Simulation summary

Calculations on a Zn atom (bonded to 3 O and 1 H; to 4 O without the defect; 1.87 Å from the defect) at an O vacancy holding two H (charge +2; as one H on metal and a hydroxyl; the missing O was bonded to 1 Ga and 3 Zn; nearest metals Ga at 1.9 Å, Zn at 1.9 Å, Zn at 2.1 Å, Zn at 2.8 Å and Zn at 3.3 Å) in amorphous Ga-Zn oxide (Ga:Zn = 1:2) with r2SCAN meta-GGA (remark: not checked against measurements; a learned potential made the glass; without the cell's charged background, about 0.2 eV higher per unit of positive charge; with the core hole its sign may differ) yield an initial-state Zn 1s binding-energy shift (relative to its element's mean in the defect-free film) of 0.89 eV and an initial-state Zn 1s binding-energy shift (relative to the same atom without the defect) of 0.93 eV.
With rev-vdW-DF2//r2SCAN+rVV10, we obtain for the etch step (*O)2Si(OH)2 + H3PO4(g) → (*O)Si(OH)2(OPO(OH)2) + *OH (H3PO4 breaking the Si-O back bond) on hydroxylated α-quartz SiO2(0001) (9.7 geminal silanols/nm²) (1.44 nm² cell) (remark: r2SCAN+rVV10 missed its lab check on barriers) an activation barrier (from the adsorbed state) of 1.86 eV, a transition-state energy (relative to the separated reactants) of 0.90 eV and a reverse barrier of 0.77 eV.